* OH-terminated amorphous HfO2 (6.7 OH nm⁻²), reaction O-H* + HfCp(OMe)3 → O-Hf(C5H5)(OMe)2* + MeOH (HfCp(OMe)3 = (cyclopentadienyl)trimethoxohafnium) at a full inhibitor layer of aniline (bound by aniline + OH* → C6H6N* + H2O; 4.2 per nm²), less one molecule per cell,, 10 Pa gas pressure, 1.19 nm² cell: transition-state theory on r2SCAN+rVV10 (remark: not checked against measurements; from a constrained structure, not a true saddle; one patch of a glass that a learned potential made; the top may be a constrained point on the way into the layer; with estimated vibrations) Arrhenius activation energy of the reaction from the adsorbed state at 250 °C 0.65 eV, log₁₀ of the Arrhenius prefactor for the surface reaction starting from the adsorbed state, in s⁻¹, at 250 °C 12.1, log10 of the surface reaction rate constant relative to the adsorbed state, k in s⁻¹, T = 250 °C 5.8, log10 of the reverse rate constant in s⁻¹ at 250 °C 5.6, log10 of the reaction probability at 250 °C -4.1
* bare Ru(0001) slab, reaction Ru(EtCp)(dmpd) → C14H19Ru* + H* (by C-H scission; Ru(EtCp)(dmpd) = (2,4-dimethylpentadienyl)(ethylcyclopentadienyl)ruthenium) at a full inhibitor layer of ethanol (bound by EtOH → C2H5O* + ½ H2; 5.7 per nm²), 10 Pa gas pressure, 1.57 nm² cell: transition-state theory on optB88-vdW//r2SCAN+rVV10 (remark: not checked against measurements; an unconfirmed saddle; the inhibitors move aside, over an unknown barrier; with estimated vibrations) Arrhenius activation energy of the reaction from the adsorbed state at 250 °C 1.65 eV, log10 of the surface reaction rate constant relative to the adsorbed state, k in s⁻¹, T = 250 °C -1.9, log10 of the reverse rate constant in s⁻¹ at 250 °C 9.2, log10 of the reaction probability at 250 °C -14.4
* amorphous SiO2 with 4.1 OH per nm², reaction Co(CO)3(NO) → Co(CO)2(NO)* + CO, 1.45 nm² cell, gas at 10 Pa: transition-state theory on ωB97M-V//r2SCAN+rVV10 (remark: r2SCAN+rVV10 missed its lab check on sticking probabilities; its electronic state is in doubt; one patch of a glass that a learned potential made; the slab has a lower form) Arrhenius activation energy of the reaction from the adsorbed state at 250 °C 1.07 eV, log10 of the surface reaction rate constant relative to the adsorbed state, k in s⁻¹, T = 250 °C 4.1, log10 of the reverse rate constant in s⁻¹ at 250 °C 11.1, log10 of the reaction probability at 250 °C -7.9
* TiN(100) (clean surface), reaction [C2H3O2]* + Ru(cymene)(chd) → [C2H3O2]Ru(cymene)* + chd (Ru(cymene)(chd) = (1,3-cyclohexadiene)(p-cymene)ruthenium) at a full inhibitor layer of acetic acid (bound by AcOH → C2H3O2* + ½ H2; 5.6 per nm²), less one molecule per cell,, 10 Pa gas pressure, 1.78 nm² cell: transition-state theory on r2SCAN+rVV10 (remark: not checked against measurements; a higher saddle may lie on the way; from a constrained structure, not a true saddle; with estimated vibrations) Arrhenius activation energy of the reaction from the adsorbed state at 250 °C 3.79 eV, log₁₀ of the Arrhenius prefactor for the surface reaction starting from the adsorbed state, in s⁻¹, at 250 °C 12.6, log10 of the surface reaction rate constant relative to the adsorbed state, k in s⁻¹, T = 250 °C -23.9, log10 of the reaction probability at 250 °C -33.4